| formula | symmetry | method | transverse sound velocity v$_t$ of the polycrystalline aggregate [km/s] | θ$_D$^el [K] |
|---|---|---|---|---|
| orthorhombic N3 Ti1 Zr2 | Immm | PET-OMAD-S (machine-learned potential) | 4.386 | 653.0 |